First-principles data

We ran r2SCAN with a full core hole on an O atom (neighbours Ga at 1.87 Å (which has 4 O), In at 2.13 Å (4 O), In at 2.16 Å (5 O); 2.76 Å from the defect) at an O vacancy (charge 0; the missing O was bonded to 1 In, 1 Ga and 2 Zn; nearest metals Ga at 1.7 Å, Zn at 1.9 Å, Zn at 2.0 Å, In at 2.9 Å and Ga at 3.2 Å) in amorphous indium gallium zinc oxide with an atomic ratio of In:Ga:Zn = 4:2:3 (remark: such values missed their lab check; a learned potential made the glass) and found that its ΔE_onset (O K-edge XAS, relative to the same atom without the defect) is -0.21 eV and its centre-of-gravity shift of the O K-edge absorption spectrum with respect to the same atom in the defect-free cell is -0.08 eV.
We ran LAK with a full core hole on r2SCAN geometries on an O atom (of a hydroxyl; neighbours In at 2.23 Å (which has 6 O), In at 2.32 Å (6 O), In at 2.33 Å (6 O); H at 0.970 Å; 0.97 Å from the defect) at interstitial H (charge +1; as a hydroxyl; nearest metals In at 2.5 Å, In at 2.6 Å, In at 2.7 Å, In at 2.8 Å and In at 3.0 Å) in In2O3 in the amorphous phase (remark: such values missed their lab check; a learned potential made the glass) and found that its ΔE_onset (O K-edge XAS, relative to the same atom without the defect) is 1.92 eV and its centre-of-gravity shift of the O K-edge absorption spectrum with respect to the same atom in the defect-free cell is 0.83 eV.
We ran r2SCAN with half a core hole on an O atom (of a hydroxyl; neighbours In at 2.20 Å (which has 6 O), In at 2.23 Å (6 O), In at 2.27 Å (5 O); H at 0.999 Å; 1.0 Å from the defect) at interstitial H (charge +1; as a hydroxyl; nearest metals In at 2.6 Å, In at 2.6 Å, In at 2.7 Å, Ga at 2.8 Å and Ga at 2.9 Å) in amorphous indium gallium zinc oxide with an atomic ratio of In:Ga:Zn = 3:1:2 (remark: such values missed their lab check; a learned potential made the glass) and found that its ΔE_onset (O K-edge XAS, relative to the same atom without the defect) is 2.47 eV and its centre-of-gravity shift of the O K-edge absorption spectrum with respect to the same atom in the defect-free cell is 1.55 eV.
When an O atom (neighbours Zn at 1.93 Å (which has 4 O), In at 2.08 Å (5 O), Zn at 2.12 Å (4 O), In at 2.24 Å (6 O); 2.93 Å from the defect) at an O vacancy (charge +2; the missing O was bonded to 1 In and 3 Zn; nearest metals Zn at 2.3 Å, Zn at 2.3 Å, Zn at 2.5 Å, In at 2.5 Å and Zn at 3.0 Å) in non-crystalline In-Zn oxide of metal composition In:Zn = 1:1 is calculated with r2SCAN with a full core hole (remark: such values missed their lab check; a learned potential made the glass), the ΔE_onset (O K-edge XAS, relative to the same atom without the defect) is 0.00 eV and the centre-of-gravity shift of the O K-edge absorption spectrum with respect to the same atom in the defect-free cell is 0.16 eV.
We ran LAK with a full core hole on r2SCAN geometries on an O atom (neighbours Ga at 1.86 Å (which has 3 O), Zn at 1.93 Å (4 O), In at 2.15 Å (5 O); 2.1 Å from the defect) at an O vacancy (charge 0; the missing O was bonded to 3 Ga; nearest metals Ga at 1.7 Å, Ga at 1.9 Å, Ga at 2.4 Å, Ga at 2.8 Å and Zn at 3.3 Å) in a-InGaZnO4 (cooling rate 3 K/ps) (remark: such values missed their lab check; a learned potential made the glass) and found that its ΔE_onset (O K-edge XAS, relative to the same atom without the defect) is -0.33 eV and its centre-of-gravity shift of the O K-edge absorption spectrum with respect to the same atom in the defect-free cell is -0.18 eV.
When an O atom (of a hydroxyl; neighbours Zn at 2.04 Å (which has 5 O), Zn at 2.09 Å (4 O), In at 2.15 Å (6 O); H at 1.028 Å; 1.03 Å from the defect) at interstitial H (charge +1; as a hydroxyl; nearest metals Zn at 2.5 Å, Zn at 2.7 Å, In at 2.7 Å, Zn at 2.7 Å and Ga at 2.8 Å) in amorphous indium gallium zinc oxide with an atomic ratio of In:Ga:Zn = 1:3:6 is calculated with LAK with a full core hole on r2SCAN geometries (remark: such values missed their lab check; a learned potential made the glass; includes a lasting rearrangement of the glass), the ΔE_onset (O K-edge XAS, relative to the same atom without the defect) is 1.20 eV and the centre-of-gravity shift of the O K-edge absorption spectrum with respect to the same atom in the defect-free cell is 1.09 eV.
We ran r2SCAN with a full core hole on an O atom (neighbours Ga at 1.89 Å (which has 4 O), Zn at 1.97 Å (5 O), Zn at 2.06 Å (4 O), In at 2.63 Å (6 O); 2.02 Å from the defect) at an O vacancy (charge +2; the missing O was bonded to 2 In and 2 Zn; nearest metals Zn at 2.0 Å, In at 2.4 Å, In at 2.4 Å, Zn at 3.0 Å and Ga at 3.4 Å) in amorphous indium gallium zinc oxide with an atomic ratio of In:Ga:Zn = 1:1:2 (remark: such values missed their lab check; a learned potential made the glass; includes a lasting rearrangement of the glass) and found that its ΔE_onset (O K-edge XAS, relative to the same atom without the defect) is -0.43 eV and its centre-of-gravity shift of the O K-edge absorption spectrum with respect to the same atom in the defect-free cell is -0.03 eV.
When an O atom (neighbours In at 2.09 Å (which has 5 O), In at 2.17 Å (5 O), In at 2.19 Å (5 O); 2.44 Å from the defect) at an O vacancy (charge +2; the missing O was bonded to 4 In; nearest metals In at 2.3 Å, In at 2.4 Å, In at 2.5 Å, In at 2.6 Å and In at 3.6 Å) in amorphous In-Ga-Zn oxide (In:Ga:Zn = 3:1:1) is calculated with r2SCAN with half a core hole (remark: such values missed their lab check; a learned potential made the glass), the ΔE_onset (O K-edge XAS, relative to the same atom without the defect) is -0.52 eV and the centre-of-gravity shift of the O K-edge absorption spectrum with respect to the same atom in the defect-free cell is -0.39 eV.
When an O atom (neighbours Zn at 1.93 Å (which has 4 O), Zn at 1.95 Å (4 O), Zn at 1.99 Å (4 O), Zn at 2.03 Å (3 O); 2.96 Å from the defect) at an O vacancy (charge 0; the missing O was bonded to 1 In, 1 Ga and 1 Zn; nearest metals In at 1.1 Å, Zn at 1.8 Å, Ga at 2.9 Å, Zn at 3.1 Å and Zn at 3.3 Å) in amorphous indium gallium zinc oxide with an atomic ratio of In:Ga:Zn = 1:1:4 is calculated with LAK with a full core hole on r2SCAN geometries (remark: such values missed their lab check; a learned potential made the glass), the ΔE_onset (O K-edge XAS, relative to the same atom without the defect) is -0.32 eV and the centre-of-gravity shift of the O K-edge absorption spectrum with respect to the same atom in the defect-free cell is -0.04 eV.
We ran LAK with a full core hole on r2SCAN geometries on an O atom (neighbours Ga at 1.87 Å (which has 5 O), Ga at 1.89 Å (5 O), In at 2.07 Å (5 O); 3.64 Å from the defect) at an O vacancy (charge +2; the missing O was bonded to 3 In; nearest metals In at 1.9 Å, In at 2.3 Å, In at 2.4 Å, In at 3.1 Å and Ga at 3.2 Å) in non-crystalline In-Ga oxide of metal composition In:Ga = 1:1 (remark: such values missed their lab check; a learned potential made the glass) and found that its ΔE_onset (O K-edge XAS, relative to the same atom without the defect) is -0.84 eV and its centre-of-gravity shift of the O K-edge absorption spectrum with respect to the same atom in the defect-free cell is 0.34 eV.
When an O atom (neighbours Ga at 1.83 Å (which has 4 O), Ga at 1.92 Å (5 O), Ga at 1.99 Å (3 O); 3.23 Å from the defect) at an O vacancy (charge 0; the missing O was bonded to 3 Ga; nearest metals Ga at 1.6 Å, Ga at 1.6 Å, Ga at 3.0 Å, Ga at 3.1 Å and Ga at 3.8 Å) in Ga2O3 in the amorphous phase is calculated with r2SCAN with a full core hole (remark: such values missed their lab check; a learned potential made the glass), the ΔE_onset (O K-edge XAS, relative to the same atom without the defect) is -0.54 eV and the centre-of-gravity shift of the O K-edge absorption spectrum with respect to the same atom in the defect-free cell is -0.01 eV.
When an O atom (neighbours Ga at 1.85 Å (which has 4 O), Ga at 1.87 Å (4 O), Zn at 2.14 Å (3 O), Zn at 2.31 Å (4 O); 2.53 Å from the defect) at an O vacancy (charge 0; the missing O was bonded to 1 Ga and 3 Zn; nearest metals Zn at 1.4 Å, Ga at 1.6 Å, Zn at 2.0 Å, Zn at 2.0 Å and Ga at 3.1 Å) in amorphous indium gallium zinc oxide with an atomic ratio of In:Ga:Zn = 1:3:2 is calculated with LAK with a full core hole on r2SCAN geometries (remark: such values missed their lab check; a learned potential made the glass), the ΔE_onset (O K-edge XAS, relative to the same atom without the defect) is 0.24 eV and the centre-of-gravity shift of the O K-edge absorption spectrum with respect to the same atom in the defect-free cell is -0.13 eV.
When an O atom (neighbours Ga at 2.02 Å (which has 4 O), Zn at 2.03 Å (4 O), In at 2.14 Å (5 O), In at 2.15 Å (5 O); 2.39 Å from the defect) at an O vacancy (charge 0; the missing O was bonded to 1 In, 1 Ga and 2 Zn; nearest metals Ga at 1.7 Å, In at 1.8 Å, Zn at 1.9 Å, Zn at 2.8 Å and Zn at 2.9 Å) in amorphous In-Ga-Zn oxide (In:Ga:Zn = 5:1:6) is calculated with r2SCAN with half a core hole (remark: such values missed their lab check; a learned potential made the glass), the ΔE_onset (O K-edge XAS, relative to the same atom without the defect) is -0.25 eV and the centre-of-gravity shift of the O K-edge absorption spectrum with respect to the same atom in the defect-free cell is -0.14 eV.